DFT results

Within r²SCAN, Co₂HfSi (No. 63) is found to have a Co 3d electron count per atom (filled states) of 7.8, a mean energy of the filled cobalt 3d states measured from the valence band edge of -2.45 eV, a Hf 5d electron count per atom (filled states) of 3.2, a mean energy of the filled hafnium 5d states measured from the valence band edge of -2.81 eV, a Si 3p electron count per atom (filled states) of 3.1 and a mean energy of the filled silicon 3p states measured from the valence band edge of -4.33 eV.
Bi₃GeS₆ (No. 36) was studied in r2SCAN+rVV10, where its B0 equals 53 GPa.
Within r2SCAN+rVV10, LaY₂Te₄ (No. 63) is found to have an absorption cross section per particle volume (C_abs/V) for a small sphere immersed in water, 400 to 700 nm of 3.5 μm²/μm³ and an absorption cross section per particle volume (C_abs/V) for a small sphere immersed in water, 700 to 1350 nm of 7.7 μm²/μm³.
Within r²SCAN, HfRhSi (Pnma) is found to have a bare Drude plasma energy of 2.96 eV, a minimum unscreened ħω_p over polarizations of 2.58 eV, an energy of the lowest-lying plasmon of 20.67 eV, a solar absorptance at zero transmittance of 49 %, a VLT (10 nm film) of 24 % and a spectral width of the hyperbolic regime of 0.00 eV.
Within r²SCAN, Sr₂Ir₂Si (No. 15) is found to have a DOS at EF of 0.29 per eV per atom.
LiMn₂(P₂O₇)₂ (No. 1) was studied in r2SCAN+U, where its ΔHf equals -2.27 eV per atom.
RhPdSn (Pnma) was studied in r²SCAN, where its D(EF) with spin-orbit interaction equals 0.58 per eV per atom.
La₂Ni₃AgSb₄ (No. 115) was studied in r²SCAN, where its first-neighbor distance r(Ni–Sb) equals 2.52 Å, its first-neighbor distance r(Ag–Sb) equals 2.70 Å and its first-neighbor distance r(La–Sb) equals 3.42 Å.
Zr₃NiPdAuAl₃ (No. 174) was studied in r²SCAN, where its ε2^inter(3 eV) equals 13 and its ε2^inter(5 eV) equals 9.1.
Within r2SCAN shifted to the HSE06 gap, FrAsBrF₃ (No. 12) is found to have a refractive index for 589 nm light polarised parallel to the a-axis of 1.66, a RI at 589 nm (along b) of 1.79 and a refractive index at 589 nm normal to the ab plane of 1.81.
Within r2SCAN+U, GaCrIrO₆ (No. 102) is found to have a single-crystal elastic constant C11 of 293 GPa, a single-crystal elastic constant C12 of 214 GPa, a single-crystal elastic constant C13 of 161 GPa, a single-crystal elastic constant C33 of 462 GPa, a single-crystal elastic constant C44 of 120 GPa and a single-crystal elastic constant C66 of 204 GPa.
Within r²SCAN, Li₂ScTiS₄ (No. 10) is found to have a ΔHf of -1.80 eV per atom.
Within r2SCAN+U shifted to the HSE06 gap, iron(III) niobate (No. 12) is found to have an optical absorption edge at 1 μm⁻¹ (direct transitions only) of 3.84 eV, a computed energy difference ΔE (absorption onset minus band gap) of 0.15 eV, an optical absorption edge at 10 μm⁻¹ (direct transitions only) of 4.08 eV, an α at 589 nm (direct transitions only) of 0.00 per μm and an ideal solar conversion efficiency of a 0.5 micron thick PV cell without phonon-assisted absorption of 0.2 %.
CaEu₂Cu₂O₆ (No. 15) was studied in r²SCAN, where its log-log slope of magnetic moment versus volume equals 0.03 and its hydrostatic bulk modulus equals 113 GPa.
BaAg₈Al₄ (No. 139) was studied in r²SCAN, where its ε2^inter(0.5 eV) equals 49, its ε2^inter(0.75 eV) equals 42, its ε2^inter(1 eV) equals 34, its ε2^inter(1.25 eV) equals 33, its ε2^inter(1.5 eV) equals 25 and its ε2^inter(2 eV) equals 16.
Ca₂CuAu₂ (No. 71) was studied in r²SCAN, where its EFG Vzz (Ca) equals -1.45 ×10²¹ V/m², its quadrupole asymmetry parameter for calcium equals 0.36, its modulus of the calcium nuclear quadrupole coupling e²Qq/h equals 1.43 MHz, its highest pure quadrupole resonance frequency of calcium equals 0.303 MHz, its EFG Vzz (Cu) equals 5.34 ×10²¹ V/m² and its quadrupole asymmetry parameter for copper equals 0.01.